Computed values

SrAg$_{2}$F$_{4}$ (#12) by r²SCAN -> electron density of states mass 0.65 m_e, effective density of conduction states at 300 K 1.3e+19 per cm³, distance to the next conduction band 4.02 eV, hole mass 20 m_e, hole density of states mass 19 m_e, effective density of valence states at 300 K 2.2e+21 per cm³
Mg$_{2}$RhO$_{2}$(BO$_{3}$) (#55) by r²SCAN -> electron density of states mass 2.5 m_e, effective density of conduction states at 300 K 9.8e+19 per cm³, distance to the next conduction band 0.07 eV, hole mass 4.3 m_e, hole density of states mass 6.3 m_e, effective density of valence states at 300 K 3.9e+20 per cm³
C8H12N6O3 (P-1) by r2SCAN+rVV10 -> electron density of states mass 5.0 m_e, effective density of conduction states at 300 K 2.8e+20 per cm³, distance to the next conduction band 0.10 eV, hole mass 14 m_e, hole density of states mass 11 m_e, effective density of valence states at 300 K 9.7e+20 per cm³
Cs$_{2}$K$_{2}$TiO$_{4}$ (#121) by r2SCAN+rVV10 -> electron density of states mass 0.57 m_e, effective density of conduction states at 300 K 1.1e+19 per cm³, distance to the next conduction band 1.34 eV, hole mass 7.2 m_e, hole density of states mass 8.9 m_e, effective density of valence states at 300 K 6.7e+20 per cm³
PbCuScSeS$_{2}$ (#63) by r²SCAN -> electron density of states mass 1.4 m_e, effective density of conduction states at 300 K 4.3e+19 per cm³, distance to the next conduction band 0.36 eV, hole mass 0.74 m_e, hole density of states mass 1.1 m_e, effective density of valence states at 300 K 2.7e+19 per cm³
C$_{5}$H$_{6}$MnN$_{8}$ (#43) by r2SCAN+rVV10 -> electron density of states mass 8.5 m_e, effective density of conduction states at 300 K 6.3e+20 per cm³, distance to the next conduction band of its spin 0.03 eV, hole mass 43 m_e, hole density of states mass 11 m_e, effective density of valence states at 300 K 9.1e+20 per cm³
CoW(PO$_{4}$)$_{2}$ (#11) by r2SCAN+U -> electron density of states mass 5.0 m_e, effective density of conduction states at 300 K 2.8e+20 per cm³, distance to the next conduction band of its spin 0.92 eV, hole mass 7.4 m_e, hole density of states mass 6.4 m_e, effective density of valence states at 300 K 4.1e+20 per cm³
BiNi$_{2}$SbO$_{6}$ (#146) by r2SCAN+U -> electron density of states mass 3.0 m_e, effective density of conduction states at 300 K 1.3e+20 per cm³, distance to the next conduction band of its spin 0.36 eV, distance to the conduction bottom of the other spin 0.03 eV, hole mass 4.2 m_e, hole density of states mass 7.4 m_e
CeOBr (#129) by r2SCAN+rVV10 -> electron density of states mass 1.2 m_e, effective density of conduction states at 300 K 3.4e+19 per cm³, distance to the next conduction band of its spin 0.07 eV, distance to the conduction bottom of the other spin 0.53 eV, hole mass 17 m_e, hole density of states mass 8.3 m_e
K$_{3}$AsF$_{6}$ (#14) by r²SCAN -> electron density of states mass 3.3 m_e, effective density of conduction states at 300 K 1.5e+20 per cm³, distance to the next conduction band 0.00 eV, hole mass 8.6 m_e, hole density of states mass 12 m_e, effective density of valence states at 300 K 1.1e+21 per cm³
sodium tetraphenylboron (#121) by r2SCAN+rVV10 -> electron density of states mass 3.9 m_e, effective density of conduction states at 300 K 1.9e+20 per cm³, distance to the next conduction band 0.05 eV, hole mass 4.3 m_e, hole density of states mass 10 m_e, effective density of valence states at 300 K 8.5e+20 per cm³
NaInGa$_{2}$Cl$_{8}$ (#147) by r2SCAN+rVV10 -> electron density of states mass 1.4 m_e, effective density of conduction states at 300 K 4.3e+19 per cm³, distance to the next conduction band 0.28 eV, hole mass 5.3 m_e, hole density of states mass 15 m_e, effective density of valence states at 300 K 1.5e+21 per cm³